HISS run on N substituting for O near the a-HfO₂/a-In₃GaZn₂O₈ interface, 6.4 Å into the amorphous In3GaZn2O8 from interface 1, at a site bonded to 1 Ga + 2 In + 1 Zn (remark: one site in one model; a metastable level in HSE06; includes a wider rearrangement of the stack; the same calculation in HSE06 missed its lab check) finished: transition level above valence band of amorphous In3GaZn2O8 (+3/+2) = 1.57 eV, transition level above valence band of amorphous In3GaZn2O8 (+1/0) = 1.91 eV
DFT-r2SCAN run on N substituting for O near the a-Al₂O₃/a-In₃GaZn₂O₈ interface, 6.9 Å into the amorphous In3GaZn2O8 from interface 1 (remark: one site in one model; a metastable level in HSE06; the glass itself may hold the carrier; includes a wider rearrangement of the stack; its depth differs with its charge; the same calculation in HSE06 missed its lab check) finished: transition level above valence band of amorphous In3GaZn2O8 (+5/+4) = 0.74 eV, transition level above valence band of amorphous In3GaZn2O8 (+4/+3) = 0.52 eV